We ran optB88-vdW//rev-vdW-DF2 on H–H bond cleavage (H₂* → 2 H*) on Ir(111) at a Cp precoverage of 2.5 per nm² (surface cell area 1.61 nm²) (remark: the same calculation in rev-vdW-DF2 missed its lab check on clean surfaces' barriers; the saddle is mainly another motion than the bond's breaking; the clean surface's cell may differ in width; the clean surface's value is doubtful) and found that its coverage-induced shift of the transition-state energy from its clean-surface value, both relative to the gas phase is 0.10 eV.
When the reaction Ni(iPr-amd)2* → Ni(CH3CH(CH3)NC(CH2)NCH(CH3)CH3)(iPr-amd)* + H* on Ni/Si-terminated NiSi(111) precovered with 7.8 Ni per nm² (1.54 nm² cell, iPr-amd: N,N'-diisopropylacetamidinate) is calculated with RPBE//rev-vdW-DF2 (remark: the surface itself rearranges; close to its periodic image, so may depend on the cell's size; the clean surface was searched harder than the layer; it binds differently on the clean surface), the coverage-induced shift of the transition-state energy from its clean-surface value, both relative to the gas phase is -0.96 eV.